Simulation summary

formula  space group  system  theory  remark  result
polar orthorhombic HfO$_{2}$ (space group 29) with cation-site Ba at 3.12% and compensating O vacancies on 1.56% of the O sublattice  -  (111) film at +2% biaxial strain, one quasi-random Hf31BaO63 cell, single domain, axis 1 the long one and 3 along the polarization as counted from fluorite  r2SCAN+rVV10  not checked against measurements  piezoelectric coefficient e$_{33}$ -1.45 C/m2; piezoelectric coefficient e$_{31}$ -2.53 C/m2; piezoelectric coefficient e$_{32}$ -1.79 C/m2; piezoelectric coefficient e$_{15}$ -0.49 C/m2; piezoelectric coefficient e$_{24}$ 0.48 C/m2
pair of neutral F and Rb atoms in vacuum  -  lowest electronic state found, classical scattering by the repulsive part of the potential, by centre-of-mass energy  scalar-relativistic CCSD(T)  not checked against measurements  MTCS at 100 eV 2.76 Å²; MTCS at 300 eV 1.66 Å²; MTCS at 1000 eV 0.811 Å²; MTCS at 3000 eV 0.363 Å²
α-Al$_{2}$O$_{3}$  -  Ba-on-Al substitution  DD-RSH-CAM  a lower state may be missing; this method missed its lab check on levels  emission FWHM at 300 K for electron capture in charge state 0 0.87 eV
a Si dangling bond (backed by three Si) with added H near the interface of SiO2 on Si(001) (model 3)  -  0.9 Å into the Si from interface 2  DFT-r2SCAN  one site in one model; this method missed its lab check  d(Si-H), q = 0 1.481 Å; harmonic ν(Si-H) at charge state 0 2237 1/cm; anharmonic ν(Si-H), q = 0 2173 1/cm; harmonic Si–D stretching frequency, charge state 0 1610 1/cm; anharmonic Si-D stretch wavenumber at charge state 0 1576 1/cm
gas-phase electron–WCl$_{2}$Br$_{2}$ collision process yielding the WClBr$_{2}$⁺ fragment ion, a neutral Cl atom and 2 free electrons  -  -  B2GP-PLYP-D3(BJ)//ωB97X-D3(BJ)  not checked against measurements; a ground state's spin is unsure  0 K thermochemical limit for the reaction 11.89 eV
amorphous mixed oxide of indium, gallium and zinc in the atomic proportions 5:1:3  -  Zn atom (with a share of the trapped electrons; neighbours O at 1.95, 1.98 and 2.11 Å; nearest metal Ga at 2.38 Å; 1.71 Å from the defect) at an O vacancy (charge 0; the missing O was bonded to 2 In, 1 Ga and 1 Zn; nearest metals Ga at 1.7 Å, Zn at 1.7 Å, In at 2.5 Å, In at 3.0 Å and Ga at 3.5 Å)  DFT-r2SCAN  a learned potential made the glass  increase in s-electron count within the atomic sphere relative to the same atom without the defect 0.07
wet-etch step in which aqueous HF$_{2}$⁻ cleaves the SiC or SiCO model cluster Si(OH)$_{3}$-C(SiH$_{3}$)$_{3}$ at the Si-C bond  -  3 further explicit waters, etchant at 1 mol/L, associative path  ωB97M-V/C-PCM//B3LYP-D4  this method missed its lab check  free energy of activation ΔG$_{act}$ (25 °C, max. rise from reactants or any prior minimum) 83.6 kJ mol⁻¹; base-10 logarithm of the per-bond Eyring rate in s⁻¹ at 25 °C and an etchant concentration of 1 mol L⁻¹ -1.8
AlN in the amorphous state  -  reaction Al-N + HF → Al-F + H-N of one molecule with one Al-N bond, at one 1.86 Å bond picked as typical, with the attacked Al bonded to 4 N, and the leaving N to 4 Al at angles of 84°, 112° and 136° to the bond  r2SCAN on r2SCAN+rVV10 geometries  the same calculation in r2SCAN+rVV10 missed its lab check on reaction energies; a learned potential made the glass; other bonds change too; the search is unsure in glasses with a metal; the molecule falls apart with no barrier; the attacked bond doesn't fully break  ΔE$_{rxn}$ (vs. free molecule + empty glass, negative = favourable) 0.12 eV
Sc at the Σ9 (221)[1$\bar{1}$0] symmetric tilt grain boundary in fcc Cu  -  1.3 solute atoms per nm²  RPBE  the same calculation in r2SCAN missed its lab check  ΔE$_{seg}$ of the lowest-energy segregation site vs. the most stable bulk Cu site (negative = favourable) -0.51 eV
gas-phase reaction SnF4(SMe2) → SnF4 + Me2S  -  -  ωB97M-V//PBE0-D3(BJ)  not checked against measurements  bond dissociation energy at 298 K (as an enthalpy) 94.0 kJ mol⁻¹; Gibbs energy change on reaction at 298 K and 1 bar 49 kJ mol⁻¹; Gibbs energy change on reaction at 500 K and 1 bar 17 kJ mol⁻¹; Gibbs energy change on reaction at 700 K and 1 bar -14 kJ mol⁻¹
m-ZrO$_{2}$  -  Sn-on-Zr substitution, in its lowest form at each charge  DFT-HSE06  not checked against measurements  trap level E$_{t}$ − E$_{v}$ (0/+1) 0.27 eV; dε(+1/0)/dP, referenced to the VBM -8 meV/GPa; pressure coefficient of E$_{C}$ − ε(+1/0) 4 meV/GPa
amorphous InGaZnO4  -  O atom (bonded to 2 Ga and 2 Zn; to 3 Ga and 1 Zn without the defect; 1.83 Å from the defect) at an O vacancy (charge +2; the missing O was bonded to 2 Ga and 1 Zn; nearest metals Zn at 1.6 Å, Ga at 2.3 Å, Ga at 2.3 Å, Ga at 2.6 Å and Ga at 3.2 Å)  HSE06 on r2SCAN geometries  such values missed their lab check; a learned potential made the glass  C_Q (e²qQ/h) of ¹⁷O -1.09 MHz
pair of neutral Zr and Pd atoms in vacuum  -  lowest electronic state found, spin-unrestricted  scalar-relativistic Hartree-Fock  unlike r2SCAN's  N$_{α}$ − N$_{β}$ at R = 0.45 Å 2; N$_{α}$ − N$_{β}$ at R = 0.7 Å 4
TiN  Fm$\bar{3}$m, cubic  Fe-on-Ti substitution  optB86b-vdW on r2SCAN geometries  not checked against measurements  heat of solution of iron (references: bulk Fe and bulk Ti) 3.92 eV
the reaction cyclo[C(CHCH3)CHCHCHCHCH]* → cyclo[C(CHCH2)CHCHCHCHCH]* + H* on Mo(321)  -  -  harmonic transition-state theory on rev-vdW-DF2  this method missed its lab check on barriers  log10 k$_{fwd}$ (s⁻¹) at 200 °C 10.1; log10 k$_{fwd}$ (s⁻¹) at 300 °C 10.5; log10 k$_{fwd}$ (s⁻¹) at 400 °C 10.9; log10 of the reverse rate constant in s⁻¹ at 300 °C, per site at unit coverages 5.7
reaction SiH$_{2}$(CF$_{3}$)(g) + e⁻ → SiH$_{2}$⁺(g) + CF$_{3}$(g) + 2e⁻  -  -  B2GP-PLYP-D3(BJ)//ωB97X-D3(BJ)  not checked against measurements  0 K thermochemical limit for the reaction 11.53 eV